With r²SCAN, we obtain for LaPtSi$_3$ (P4/nmm) a mass per unit volume of 7.60 g/cm3, an atomisation energy per atom of 5.54 eV/atom and a density of states at the Fermi level of 0.225 per eV per atom.
Calculations on the (010) surface of BaLaAu (Cmcm) with GGA-PBE yield a γ$_{surf}$ of 0.23 J m-2.
With r2SCAN+rVV10, we obtain for Bi$_5$NbO$_8$(AsO$_4$)$_2$ (P2) a theoretical VBM–CBM gap of 1.61 eV.
With r²SCAN, we obtain for a (001)-oriented surface of BaMgGe (P4/nmm) a work function of 1.60 eV.
Calculations on 0.65 µm of AlP, doped to 1e15 cm⁻³ with GGA-PBEsol yield a mixing energy relative to the binary end members of 0.0 meV per atom.
Calculations on Li2PbZn3Cl12 (P2/m) with rev-vdW-DF2 yield an atomic volume of 24.0 A^3/atom.
Calculations on LaIrGaSnSi (P4/nmm) with r²SCAN yield a magnetic moment per atom of 0.00 μ_B/atom.
With r2SCAN+rVV10, we obtain for Y$_2$CuO$_2$I$_3$ (Pm) an E$_{form}$ of -2.29 eV/atom.